{"formula": "LiGaSi2O6", "sg": "C2/c", "case": "Ga on Li's site", "xc": "r2SCAN with HSE06 band edges", "remark": "further charges may be stable; The perfect crystal gains by a distortion that a defect or a carrier set off in another calculation, so it is probably unstable at 0 K, and these numbers are for the undistorted form", "emission linewidth at room temperature for hole capture by the +1 charge state [eV]": 0.80}
{"formula": "MgSeO3 (magnesium selenite)", "sg": "Pnma", "case": "nitrogen atom occupying an oxygen lattice site, site 4c at 0.07 0.25 0.82", "xc": "r2SCAN with HSE06 band edges", "PL band width W(300 K) for electron capture by the 0 state [eV]": 0.61}
{"formula": "CuAu-ordered GaInP2", "sg": "P-4m2", "case": "chromium atom occupying a gallium lattice site", "xc": "r2SCAN with HSE06 band edges", "emission linewidth at room temperature for hole capture by the -1 charge state [eV]": 0.23}
{"formula": "cubic scandium sesquioxide", "sg": "Ia-3", "case": "sodium interstitial defect", "xc": "r2SCAN with HSE06 band edges", "remark": "further charges may be stable", "emission linewidth at room temperature for hole capture by the 0 charge state [eV]": 0.66}
{"formula": "MgGeAs2 (magnesium germanium diarsenide)", "sg": "I-42d", "case": "arsenic vacancy", "xc": "DD-RSH-CAM", "PL band width W(300 K) for electron capture by the 0 state [eV]": 0.27}
{"formula": "YPSe3S", "sg": "P-1", "case": "selenium vacancy, site 2i at 0.12 0.53 0.77", "xc": "r2SCAN+rVV10 with HSE06 band edges", "remark": "further charges may be stable", "PL band width W(300 K) for electron capture by the +1 state [eV]": 0.46}
{"formula": "ZnMg3S4", "sg": "P-43m", "case": "antisite sulfur on the zinc sublattice", "xc": "r2SCAN with HSE06 band edges", "emission linewidth at room temperature for hole capture by the -1 charge state [eV]": 0.55}
{"formula": "α-quartz silicon(IV) oxide", "case": "carbon atom occupying a silicon lattice site", "xc": "r2SCAN with HSE06 band edges", "PL band width W(300 K) for electron capture by the +1 state [eV]": 1.06}
{"formula": "InY3O6", "sg": "R-3", "case": "magnesium atom occupying an indium lattice site, site 3a at 0 0 0", "xc": "r2SCAN with HSE06 band edges", "PL band width W(300 K) for electron capture by the 0 state [eV]": 0.65}
{"formula": "calcite-type scandium orthoborate", "sg": "R-3c", "case": "magnesium atom occupying a scandium lattice site", "xc": "r2SCAN with HSE06 band edges", "remark": "further charges may be stable", "PL band width W(300 K) for electron capture by the 0 state [eV]": 0.84}
{"formula": "monoclinic indium orthotantalate", "case": "nitrogen atom occupying an oxygen lattice site, site 4g at 0.29 0.4 0.06", "xc": "r2SCAN with HSE06 band edges", "PL band width W(300 K) for electron capture by the 0 state [eV]": 0.65}
{"formula": "10H-ZnS", "sg": "P63mc", "case": "interstitial S", "xc": "r2SCAN with HSE06 band edges", "PL band width W(300 K) for electron capture by the +1 state [eV]": 0.39}
{"formula": "WZnO3F2", "sg": "Cmcm", "case": "vanadium atom occupying a zinc lattice site", "xc": "r2SCAN with HSE06 band edges", "remark": "further charges may be stable", "emission linewidth at room temperature for hole capture by the +1 charge state [eV]": 0.75}
{"formula": "Ti2SnO6", "sg": "P-31m", "case": "Fe on Sn's site", "xc": "r2SCAN with HSE06 band edges", "remark": "further charges may be stable", "PL band width W(300 K) for electron capture by the +4 state [eV]": 0.50}
{"formula": "Nb2Ca4O9", "sg": "P21/c", "case": "titanium atom occupying a niobium lattice site, site 4e at 0.33 0.51 0.16", "xc": "r2SCAN with HSE06 band edges", "PL band width W(300 K) for electron capture by the 0 state [eV]": 0.78}
{"formula": "Ruddlesden-Popper Al2La2SrO7", "case": "magnesium atom occupying an aluminum lattice site", "xc": "r2SCAN with HSE06 band edges", "remark": "further charges may be stable", "PL band width W(300 K) for electron capture by the 0 state [eV]": 0.66}